DFT results

Calculations on Zr2CuSn in P4/mmm with GGA-PBEsol yield a ΔE_f of -0.3 eV/atom.
Calculations on CBiO3 in R-3m with MS-B86bl (remark: doubtful: it includes the strain energy of another functional's geometry) yield a ΔE_f of -1.1 eV/atom.
With vdW-DF-cx, we obtain for MgGeSe2 in P-3m1 a ΔE_f of -0.8 eV/atom.
With HSE06 hybrid DFT, we obtain for Nb3Pd2 in I4/mmm a ΔE_f of -0.3 eV/atom.
Calculations on CaZrIr2Al in I-4m2 with HSE06 hybrid DFT yield a ΔE_f of -0.8 eV/atom.
With PET-OMat-S (machine-learned potential), we obtain for Sc4Hf2AlInC2 in I4/mmm a ΔE_f of -0.6 eV/atom.
Calculations on FrCdCl3 in P6_3/mmc with rev-vdW-DF2 (remark: doubtful: it includes the strain energy of another functional's geometry) yield a ΔE_f of -1.6 eV/atom.
Calculations on MgSrAu2Zn2 in P-3m1 with r2SCAN meta-GGA yield a ΔE_f of -0.6 eV/atom.
Calculations on yttrium monoaluminate in P2_1/m with HSE06 hybrid DFT yield a ΔE_f of -3.4 eV/atom. Experiment gives YAlO3 (perovskite, Pnma) a formation enthalpy of -1813.4 kJ/mol (298 K).
Calculations on Zr2TiRh in P4/mmm with PET-OMat-S (machine-learned potential) yield a ΔE_f of -0.4 eV/atom.
With GGA-PBEsol, we obtain for magnesium metaphosphate in C2/m a ΔE_f of -2.3 eV/atom.
Calculations on KAlTe2 in C2/c with GGA-PBEsol yield a ΔE_f of -0.7 eV/atom.